DFT results

Q: What does PET-OMat-S (machine-learned potential) give for Zr3PAs in Cmcm, No. 63?
A: The shear modulus (Hill average) is 43.71 GPa, the Young's modulus (Hill average) is 116.9 GPa, the highest zone-centre vibration of the computed cell is 331.3 cm⁻¹, the Poisson's ratio (Hill average) is 0.338, the longitudinal speed of sound in a polycrystal is 5.364 km/s and the transverse speed of sound in a polycrystal is 2.656 km/s.

Q: What does r²SCAN give for Mg5In2Ga (100) in I4/mmm, No. 139 (8.9 Å film)?
A: The surface energy is 0.6 J/m2.

Q: What does vdW-DF give for NbMo2Se4Te2 in Cm, No. 8 (remark: doubtful: it includes the strain energy of another functional's geometry)?
A: The formation energy is -0.4 eV/atom.

Q: What does r²SCAN give for Sc4Sb3AsO12 in R3m?
A: The calculated band gap is 4.0 eV.

Q: What does HISS give for a (010) slab of AlSb (aluminum antimonide) in Cm, No. 8 (9.6 Å film)?
A: The density of states within about 0.2 eV of the Fermi level is 0.113 states/eV per atom.

Task: estimate the LDA result for Co at the Ni position (Co_Ni) in Ti3Ni2Si4 in C2/m, No. 12 (1 in 8).
Answer: density of states within about 0.4 eV of the Fermi level 0.587 states/eV per atom

Q: What does r2SCAN+rVV10+SOC give for Pt at the Au position (Pt_Au) (next to 12 Pd) in Pd8Au3 in C2/m, No. 12 (1 in 9)?
A: The density of states within about 0.4 eV of the Fermi level is 1.354 states/eV per atom.

Task: estimate the EAM (force field) result for Pd7Au in Fm-3m.
Answer: bulk modulus 187 GPa

Q: What does v2-sregTM give for Mo2Al (10-11) in P-3m1, No. 164 (4.4 Å film)?
A: The work function is 3.9 eV.

Q: What does PBEsol give for I at the Te position (I_Te) in MgPd7Te2 in Fmmm, No. 69 (1 in 6)?
A: The density of states within about 0.4 eV of the Fermi level is 0.467 states/eV per atom.

Q: What does r²SCAN give for Br at the O position (Br_O) (next to 1 Sn) in Ruddlesden-Popper barium orthostannate (1 in 20)?
A: The calculated widest gap near the Fermi level is 2.777 eV and the calculated gap between filled and empty levels is 0.000 eV.

Q: What does r2SCAN+SOC give for Zr8Au (001) in I4/mmm, No. 139 (4.2 Å film)?
A: The work function is 3.7 eV.

Task: estimate the PBEsol result for neutral Rh on the Hf site (Rh_Hf) in Hf3Rh2Al3 in P-62m, No. 189 (24-atom cell).
Answer: density of states within about 0.4 eV of the Fermi level 0.540 states/eV per atom

Task: estimate the HSEsol result for the (10-10) surface of La3Rh2CuIn3 in P-62m (6.5 Å film) (remark: doubtful: it includes the strain energy of another functional's geometry).
Answer: surface energy 1.2 J/m2

Task: estimate the HSE06 result for a substitutional Hf atom (Hf_Sb) in rhombohedral antimony in R-3m, No. 166 (1 in 54) (remark: doubtful).
Answer: density of states within about 0.4 eV of the Fermi level 0.245 states/eV per atom

Task: estimate the HSE06 result for Ag2GeS2Se (110) in Cmc2_1, No. 36 (6.0 Å film).
Answer: mean distance to the nearest neighbour 2.299 Å, distance between the film's outermost nuclei 4.814 Å and shortest distance between two atoms 2.132 Å

Task: estimate the r²SCAN result for Cd at the Na position (Cd_Na) in NaSrBO3 (sodium strontium orthoborate) in P2_1/c, No. 14 (1 in 8).
Answer: lattice constant a 5.349 Å, lattice constant b 9.200 Å, lattice constant c 6.110 Å, mean distance from the doped site to its 6 nearest neighbours 2.523 Å and change in volume per atom 1.726 %

Q: What does PBEsol give for a neutral Cd vacancy (V_Cd) (site 5 of 7) in Cd7ZnSe5Te3 in P3m1, No. 156 (48-atom cell) (remark: doubtful: the moment doesn't fit the electron count, so bands are partly filled on this k-mesh)?
A: The net spin moment of the cell is 0.667 μB and the largest spin moment on one atom is 0.084 μB.

Q: What does r2SCAN+rVV10 give for C substituting for O (3-fold site) in orthorhombic CaZrO3 in Pnma (1 in 24)?
A: The substitution energy is 9.3 eV.

Q: What does r2SCAN+D3(BJ) give for AcZnPO (100) in P4/nmm, No. 129 (6.1 Å film)?
A: The ionization energy is 3.8 eV.

Task: estimate the vdW-DF-cx result for CaNiN in P42/mmc.
Answer: density of states within about 0.4 eV of the Fermi level 0.472 states/eV per atom

Task: estimate the PBEsol result for MgLaSn6 in P4/mmm, No. 123.
Answer: density of states within about 0.4 eV of the Fermi level 0.457 states/eV per atom

Task: estimate the SevenNet-0 (machine-learned potential) result for VB (vanadium monoboride) in Pnma, No. 62.
Answer: bulk modulus 275 GPa

Task: estimate the EAM (force field) result for TiCoNi2Al2 in Cmmm, No. 65.
Answer: lowest optical phonon at the zone centre (negative if imaginary) -68.20 cm⁻¹